DFT results

We ran ωB97M(2) with measured sublimation enthalpies on the reaction Ru(CH3)Cp(CO)2(g) + (CH3)3CNH2(g) → Ru(s) + 9/2 C2H4(g) + HCN(g) + 2 CO(g) (remark: the same calculation in ωB97M-V missed its lab check) and found that its enthalpy of reaction at 298 K is 5.42 eV. When an extra Mg atom in hydrogenated amorphous silicon nitride (SiN:H) with 20% H (charge +2, Fermi level at mid-gap, mean over cells' lowest sites) is calculated with DD-PBE0 on r2SCAN geometries (remark: not checked against measurements; the glass is a bond-switching model; the guest binds to a flaw of the glass in some cells), the dissolution energy with respect to a free Mg atom is -1.61 eV. When a N self-interstitial (Nᵢ) in β-silicon nitride (charge 0, spin 1/2, about Cs symmetry, nucleus: N with 1 N at 1.31 Å and 2 Si at 1.70 to 1.75 Å, part of the defect, 1.31 Å from the atom with the most spin) is calculated with r2SCAN on HSE06 geometries, the Voronoi atomic spin population ρ is 0.377 electrons. We ran rev-vdW-DF2//r2SCAN+rVV10 on the reaction La* + 3 F* + CO(g) → La vacancy + LaF3(CO)(g) at a top La atom (originally bonded to 9 F) on LaF3(0001) (1.33 nm² cell) (remark: not checked against measurements) and found that its total reaction energy per atom removed is 5.01 eV. We ran RPBE-D3//r2SCAN+rVV10 on H₂S on clean Si(111)-(2×2) with adatoms and rest atoms (coverage 0.65 per nm², reacted: split into SH (on Si) and H (on Si), 1 S-H bond opened) (remark: the same calculation in r2SCAN+rVV10 missed its lab check; other products may be lower) and found that its energy change on reactive adsorption of the gas-phase molecule (negative if exothermic) is -2.01 eV. We ran LAK on r2SCAN geometries on an O atom (bonded to 1 In and 3 Zn; 3.59 Å from the defect) at an O vacancy (charge +2; the missing O was bonded to 1 In and 3 Zn; nearest metals Zn at 2.4 Å, Zn at 2.4 Å, Zn at 2.4 Å, In at 2.6 Å and Zn at 3.1 Å) in amorphous In-Ga-Zn-O (In:Ga:Zn = 1:1:4) (remark: such values missed their lab check; a learned potential made the glass; includes a lasting rearrangement of the glass) and found that its nuclear quadrupole coupling constant C_Q of ¹⁷O is -2.76 MHz. We ran a collision-limit estimate on PBE0-D3(BJ) on the gas-phase reaction BMe2(OSiH3) → BMe2 + OSiH3 (remark: not checked against measurements) and found that its upper limit of log10 k∞ (k∞ in s⁻¹) at 200 °C is -47.5, its upper limit of log10 k∞ (k∞ in s⁻¹) at 300 °C is -35.9 and its upper limit of log10 k∞ (k∞ in s⁻¹) at 400 °C is -27.7. When the substitutional-interstitial Mn-C pair (Mn on the Cu site) in copper [Fm3̄m] (separated by 4.05 Å, 1 host atom adjacent to both, 6 Cu around C, 108-site supercell) is calculated with r2SCAN meta-GGA, the local magnetic moment on Mn is 3.92 Bohr magnetons and the local magnetic moment on C is 0.00 Bohr magnetons.